Calculated properties

According to RPBE on rescaled PBEsol geometries, a kink in the A step (close-packed, with a square microfacet) on the (111) surface of Cu [Fm-3m] (unreconstructed, from the vicinal (9 7 13) surface with kinks 6.3 Å apart and terraces 8.5 Å wide) (remark: the same calculation in r2SCAN+rVV10 missed its lab check) has an E$_{kink}$ of 111 meV, a mean thermal kink spacing x$_{0}$ (independent-kink estimate, 25 °C) of 9.8 nm, a mean thermal kink spacing x$_{0}$ (independent-kink estimate, 200 °C) of 2.2 nm and a mean thermal kink spacing x$_{0}$ (independent-kink estimate, 400 °C) of 1.1 nm.
According to binary-encounter-Bethe (BEB) theory on Hartree-Fock orbitals with an ωB97M-V threshold, gaseous GeCl3(OiPr) (name: trichloro(isopropoxy)germane) (remark: not checked against measurements) has a 12 eV total electron ionisation (EI) cross-section of 0.119 Å², a 15 eV total electron ionisation (EI) cross-section of 1.41 Å², a 20 eV total electron ionisation (EI) cross-section of 5.96 Å², a 30 eV total electron ionisation (EI) cross-section of 12.8 Å², a 50 eV total electron ionisation (EI) cross-section of 18.7 Å² and a 70 eV total electron ionisation (EI) cross-section of 20.1 Å².
According to r²SCAN + Boltzmann transport with a constant relaxation time, L21 ScPd$_{2}$Ga (cell and coordinates from the r²SCAN meta-GGA) (remark: this method missed its lab check on Hall coefficients for a constant mean free path; the lattice has imaginary phonons at 295 K in one or more functionals) has a low-field ordinary Hall constant at 295 K (positive if hole-like) of 0.445 ×10⁻¹⁰ m³/C.
According to r2SCAN, a Ga atom (bonded to 4 O; 3.66 Å from the defect) at an O vacancy (charge 0; the missing O was bonded to 1 Ga and 2 Zn; nearest metals Zn at 1.8 Å, Zn at 2.4 Å, Ga at 3.5 Å, Zn at 3.6 Å and Zn at 3.6 Å) in InGaZnO$_{4}$ (amorphous) (remark: such values missed their lab check; a learned potential made the glass; it may ionize in a larger cell; includes a lasting rearrangement of the glass) has a ⁷¹Ga quadrupolar coupling constant C_Q of -7.3 MHz and an electric-field-gradient (EFG) asymmetry η of 0.82.
At the PBEsol ΔSCF on r²SCAN+rVV10 geometries level, a C atom (bonded to H, 2 C and Zr; one of 5 alike) of intact adsorbed ZrCp(NMe2)3 on bare Ir(111) (coverage 0.98 per nm²) (remark: not checked against measurements; at best metastable, as a reacted form is lower; the hole is probably overscreened in this small cell; a charge-transfer final state, so the main line may lie higher) shows a core-level C 1s binding-energy shift (relative to C bonded to H, 2 C and Zr in gaseous ZrCp(NMe2)3, after adding the adsorbate-free surface's work function) of 0.77 eV.
According to transition-state theory with Eckart tunneling on ωB97M-V//ωB97X-D3(BJ), the gas-phase ligand exchange Pt(acac)2 + SiH2Cl2 → Pt(acac)Cl + SiH2ClOC(CH3)(CHC(CH3)(O)) (acac: acetylacetonate) (remark: not checked against measurements) has a log10 of the per-collision reaction probability at 100 °C in the high-pressure limit of -20.3, a log10 of the per-collision reaction probability at 200 °C in the high-pressure limit of -17.1, a log10 of the per-collision reaction probability at 300 °C in the high-pressure limit of -15.1 and a log10 of the per-collision reaction probability at 400 °C in the high-pressure limit of -13.7.
At the r²SCAN+rVV10 level, one H2 molecule in amorphous phase of Si$_{4}$O$_{5}$N$_{2}$ (static, min.-energy site, 1 cell, d(center–nearest atom) = 2.85 Å in pristine glass, min. contact d(H···O) = 2.72 Å) (remark: a learned potential made the glass) shows a highest harmonic frequency of the guest (host atoms fixed) of 4360 cm^-1, a harmonic vibrational frequency of the guest's 2nd highest mode with the glass atoms frozen of 350 cm^-1, a harmonic vibrational frequency of the guest's 3rd highest mode with the glass atoms frozen of 280 cm^-1 and a 4th highest harmonic normal-mode frequency of the gas species with the glass network fixed of 180 cm^-1.
At the CCSD(T)//PBE0-D3(BJ) level, the gas-phase reaction WO → W + O (remark: not checked against measurements; spin-orbit coupling is treated only roughly; a ground state's spin is unsure) shows a reaction enthalpy for bond cleavage at 298 K of 708.9 kJ mol⁻¹.
According to ωB97M-V//r²SCAN+rVV10, the reaction ZrI3* + F* + SiI4(g) → ZrI4* + SiFI3(g) at a top Zr atom (originally bonded to 6 F) on β-ZrF$_{4}$(100) surface (cell area 1.54 nm²) (remark: not checked against measurements) has a reaction energy of the ligand's uptake of 0.65 eV.
At the rev-vdW-DF2 level, the band of the symmetric stretch of H bonded to two Si (one mode per cell) at the reacting site after the step Si2H6(g) → Si2H5* + H* (at the two atoms of one dimer (bare Si and bare Ge)) on pristine Si(001)(2×1) (simulation cell of 2.4 nm²) (remark: the product may have lower forms) shows a harmonic wavenumber of 943 cm^-1.
At the rev-vdW-DF2 level, N in place of one Pt atom 2.3 Å below the Pt(111) surface (N relaxes off the site) (remark: metastable, as the impurity lies over 1 eV lower away from the site) shows a signed vertical distance of N above the clean slab's top atoms of -1.70 Å, a displacement Δr of N from its nominal lattice site of 1.40 Å, a distance from the nitrogen atom to its nearest platinum neighbor of 1.92 Å, a Bader charge on N of -0.49 e and a largest atomic displacement in the host lattice of 0.28 Å.
At the HSE06 at r²SCAN's lattice level, a F–H defect pair ($\mathrm{F_{O}}$–$\mathrm{H_{i}}$) in beta-gallia (charge 0, at a 3-fold site of O, C1 symmetry, local vibrational mode: the 3rd highest of 3, a bend or wag of H across its bonds to Ga and Ga) shows a harmonic wavenumber of 1025 cm^-1.
At the HSE06 level, Ga-vacancy-assisted migration of Ga-site Ge in alpha-gallium mononitride (path: the lowest for long-range travel within one plane, charge -2) (remark: a rival form or path lies close; not checked against measurements) shows a ΔV$_{m}$ (> 0 if the migration barrier rises under compression) of -4.4 Å³, a slope of migration energy vs. tensile biaxial strain in the (001) plane of 89 meV/%, a minimum strain derivative of the migration barrier over orientations, uniaxial stress along [100] (tensile strain positive) of -24 meV/% and a maximum strain derivative of the migration barrier over orientations, uniaxial stress along [100] (tensile strain positive) of 139 meV/%.
At the optB88-vdW//rev-vdW-DF2 level, BH* on Ni(111) (A = 0.85 nm²) (remark: not checked against measurements) shows an average formation energy per adsorbate with respect to BH$_{3}$ and H$_{2}$ gases, 1.2 adsorbates/nm² of -1.39 eV, an average formation energy per adsorbate with respect to BH$_{3}$ and H$_{2}$ gases, 4.7 adsorbates/nm² of -1.44 eV, an average formation energy per adsorbate with respect to BH$_{3}$ and H$_{2}$ gases, 7.1 adsorbates/nm² of -1.45 eV, an average formation energy per adsorbate with respect to BH$_{3}$ and H$_{2}$ gases, 9.4 adsorbates/nm² of -1.46 eV, an average formation energy per adsorbate with respect to BH$_{3}$ and H$_{2}$ gases, 11.8 adsorbates/nm² of -1.42 eV and an average formation energy per adsorbate with respect to BH$_{3}$ and H$_{2}$ gases, 14.2 adsorbates/nm² of -1.35 eV.
According to r²SCAN + T-matrix and Boltzmann transport, a Si-on-Ga substitution in zinc blende gallium monoarsenide [F$\bar{4}$3m] (defects of charge +1, ignoring scattering from mobile carriers) (remark: this method missed its lab check on dopants that give free carriers; the defect's scattering is probably a little low) has a defect concentration n$_{d}$ that lowers κ$_{L}$ by 10% at 300 K of 4.3e+19 cm^-3 and a defect concentration n$_{d}$ that lowers κ$_{L}$ by 50% at 300 K of 8.8e+20 cm^-3.
According to PBEsol ΔSCF on r²SCAN+rVV10 geometries, a C atom (bonded to 3 F and C; one of 2 alike) of intact adsorbed hexafluoroacetylacetone (enol) on bare (0001) surface of α-Al$_{2}$O$_{3}$ (adsorbed at a surface density of 0.73 × 10¹⁴ per cm²) (remark: its lab check passed, but had no case like this; at best metastable, as a reacted form is lower; a bond of the surface opens; less sure, as electrons probably drifted into a level that the hole pulls down) has a C 1s core-level binding energy (CLBE, from the surface's pre-adsorption vacuum level, aligned to one measured peak) of 297.73 eV.